- NaHg2LaP2 [P-3m1]: DFT (PBEsol) ΔE_f -0.44 eV per atom
- PbCd2SSe2 [Cm]: HSE06 hybrid DFT average of the 4 shortest interatomic distances from the Pb site 2.937 Å
- Re2Co2Pd2GaAl [P-4m2]: PET-OMat-S (machine-learned potential) volume 13.7 Å³ per atom
- Co6PtGe4 [P3m1]: DFT (PBEsol) c13 136.7 GPa, c33 224.0 GPa, c44 36.37 GPa, maximum atom-resolved spin moment 1.384 Bohr magnetons, ν_H 0.390, polycrystalline longitudinal elastic wave velocity v_l 4.956 km/s
- rhombohedral In2PbFeCl6 (indium lead iron chloride) [No. 148], -1.6% axial strain in the [11-20] direction: DFT (PBEsol) (remark: doubtful) electronic DOS in a window of about ±0.2 eV centered on the Fermi energy 0.757 states/eV per atom
- monoclinic LaYFe2CGe2 [No. 8], +0.5% axial strain in the [100] direction: DFT (PBEsol) electronic DOS in a window of about ±0.2 eV centered on the Fermi energy 0.536 states/eV per atom, strain-induced change in total energy 0.248 meV/atom, axial stress under uniaxial loading (tensile positive) 1.058 GPa
- trigonal Ta3W2CN4 [No. 156]: SG4 volume 10.5 Å³ per atom
- rhombohedral PbHgSe2 (lead mercury selenide) [No. 166]: PET-OMAD-S (machine-learned potential) ΔE_f -0.31 eV per atom
- orthorhombic Sr3NbN3 (strontium niobium nitride) [No. 63]: HSE06 hybrid DFT calculated bandgap energy 1.56 eV
- tetragonal La2Ni4AlSi3 (lanthanum nickel aluminum silicide) [No. 115]: MACE-MPA-0 (machine-learned potential) ΔE_f -0.76 eV per atom
- orthorhombic intermetallic Fe10AlGa5 [No. 71]: PET-OMat-S (machine-learned potential) (remark: without LO-TO splitting) highest phonon wavenumber at q = 0 (without LO–TO splitting) 324 1/cm
- orthorhombic Sc5AsBi4 [No. 71], with the lattice vectors of Sc5SbBi4: r2SCAN meta-GGA mean nearest-neighbour (NN) spacing 2.947 Å, average of the 6 shortest interatomic distances from the As site 2.884 Å
- orthorhombic Ge2N2O [No. 36], +2% axial strain in the [010] direction: DFT (PBEsol) (remark: doubtful) direction-averaged hole mass m_h (harmonic mean) 1.404 m_0
- monoclinic Zn2V2Se3S3 [No. 6]: DFT (PBEsol) (remark: doubtful: it relaxed to a cell whose proportions differ from the given one's by over 8%) magnetization M 0.15 μ_B/atom
- rhombohedral YCuO3 (yttrium copper oxide) [No. 167], biaxial ε_∥ = +1.6%, (0001) plane: HSE06 hybrid DFT electronic DOS in a window of about ±0.2 eV centered on the Fermi energy 0.174 states/eV per atom, strain-induced change in total energy 5.976 meV/atom, average in-plane normal stress (+ tensile, − compressive) 5.524 GPa
- rhombohedral intermetallic Ir2AgCu3Al2 [No. 160], biaxial ε_∥ = +2%, (0001) plane: PET-MAD-S 1.6 (machine-learned potential) strain-induced change in total energy 11.45 meV/atom, average in-plane normal stress (+ tensile, − compressive) 6.725 GPa